We ran DFT (r2SCAN) on trigonal Zn₂Cu₂CaBa (P3̄m1, trigonal) and found that its absorption of a small sphere in water (400 to 700 nm) is 29 μm²/μm³ and its absorption of a small sphere in water (700 to 1350 nm) is 4.8 μm²/μm³. When triclinic Ir₂Ba₂As₂N (P1̄, triclinic) is calculated with DFT (r2SCAN), the absorption of a small sphere in water (400 to 700 nm) is 17 μm²/μm³ and the absorption of a small sphere in water (700 to 1350 nm) is 8.2 μm²/μm³. We ran DFT (r2SCAN) on trigonal PtRu₂ (P3̄m1, trigonal) and found that its absorption of a small sphere in water (400 to 700 nm) is 6.3 μm²/μm³ and its absorption of a small sphere in water (700 to 1350 nm) is 1.6 μm²/μm³. When tetragonal Cu₄Pt₄Rh (I4/mmm, tetragonal) is calculated with DFT (r2SCAN), the absorption of a small sphere in water (400 to 700 nm) is 16 μm²/μm³ and the absorption of a small sphere in water (700 to 1350 nm) is 2.5 μm²/μm³. When SrLaPt (P4/mmm) is calculated with DFT (r2SCAN), the absorption of a small sphere in water (400 to 700 nm) is 32 μm²/μm³ and the absorption of a small sphere in water (700 to 1350 nm) is 6.2 μm²/μm³. When hexagonal TiZrCSb (P6̄m2, hexagonal) is calculated with DFT (r2SCAN), the absorption of a small sphere in water (400 to 700 nm) is 17 μm²/μm³ and the absorption of a small sphere in water (700 to 1350 nm) is 5.5 μm²/μm³. When hexagonal Ir₃BaSi₂ (P6/mmm, hexagonal) is calculated with DFT (r2SCAN), the absorption of a small sphere in water (400 to 700 nm) is 23 μm²/μm³ and the absorption of a small sphere in water (700 to 1350 nm) is 4.3 μm²/μm³. When tetragonal Zn₂ZrSi (P4/mmm, tetragonal) is calculated with DFT (r2SCAN), the absorption of a small sphere in water (400 to 700 nm) is 11 μm²/μm³ and the absorption of a small sphere in water (700 to 1350 nm) is 7.5 μm²/μm³.